Within r2SCAN+U, Ag7V18O48 [P1] is found to have a formation energy of -2.05 eV/atom.
IrPmSi₂ [Cmcm, no. 63] was studied in r2SCAN, where its formation energy equals -1.02 eV/atom.
Within HSE06+D3, 2H β-GaSe is found to have a formation energy of -0.67 eV/atom. When GaSe (phase not stated) is measured, the formation enthalpy is -161.2 kJ/mol, or -0.8354 eV/atom.
Within r2SCAN, PdMoZr₂ [P4/mmm, no. 123] is found to have a formation energy of -0.41 eV/atom.
CdCu₂GeTe₃Se [Cm, no. 8] was studied in r2SCAN+rVV10, where its formation energy equals -0.24 eV/atom.
Cu₂MgLa₂ [P4/mbm, no. 127] was studied in r2SCAN+rVV10, where its formation energy equals -0.16 eV/atom.
Within r2SCAN, ScAlB3 [R-3m] is found to have a formation energy of -0.55 eV/atom.
Within r2SCAN, CuNd₂BaO₅ [P4/mbm, no. 127] is found to have a formation energy of -2.88 eV/atom.